Simulation summary

corundum (Al2O3), Hf_Al–N_O pair, charge -1, spin 1/2, about C1 symmetry, nucleus: Al with 6 O at 1.85 to 2.00 Å, 3.46 Å from the atom with the most spin by HSE (remark: the isotropic part lacks core polarization) => smallest-magnitude principal value of the ²⁷Al hyperfine tensor 21.0 MHz, intermediate-magnitude principal component of A(²⁷Al) 21.5 MHz, aluminum-27 A-tensor principal value with the largest magnitude 25.2 MHz
wurtzite AlN (#186), Li_Al–Zn_Al pair, charge -1, spin 1, about Cs symmetry, nucleus: Al with 4 N at 1.87 to 1.91 Å, 1.91 Å from the atom with the most spin by HSE (remark: the isotropic part lacks core polarization) => smallest-magnitude principal value of the ²⁷Al hyperfine tensor -10.9 MHz, intermediate-magnitude principal component of A(²⁷Al) -12.8 MHz, aluminum-27 A-tensor principal value with the largest magnitude -13.0 MHz